First-principles data

calcite-type ScBO3 in R-3c, +1% biaxial strain in the (11-20) plane
functional: GGA-PBE
relative change in the (11-20) interplanar spacing: -0.694 %

MnFe3 in P4/mmm
functional: GGA-PBE
DOS near E_F (about ±0.2 eV): 0.989 states/eV per atom
⟨v_F⟩: 2.508 10⁵ m/s
spin polarization around the Fermi energy: 41.57 %
largest local magnetic moment (spin contribution): 2.348 μB
energy per atom referenced to the P2/m structure: -9.48 meV per atom